DFT results

Compound & Symmetry & Functional & Result \\
\hline
AlAuHf & P-6m2 & WC & density of states within about 0.2 eV of the Fermi energy 0.516 states/eV per atom; average Fermi velocity 4.834 10⁵ m/s; total energy with respect to the F-43m structure -34.01 meV per atom \\
CdMgS4Zn2 & Amm2 & DD-r2SCANH & theoretical electronic band gap 3.70 eV \\